First-principles data

MgBe5B4O12 (space group P2/m) by DFT (PBEsol) => mean bond length at the Mg site for 6-fold coordination 2.029 Å, mean bond length at the Be site for 6-fold coordination 1.920 Å
ordered Ta0.5Nb0.5Tc, slab model of the (110) surface, ~9 Å thick by DFT (PBE) => calculated bandgap 0.00 eV
HfO2 (space group Pca21), H_i×, supercell size: 24 atoms, chemical potential limit: Hf-rich by DFT (r2SCAN) => E_form 3.23 eV
Hf3SSe2Te3 (space group Cm), two-dimensional structure, 1 ML by rev-vdW-DF2 (remark: doubtful: it includes the strain energy of another functional's geometry) => formation energy per atom -1.05 eV/atom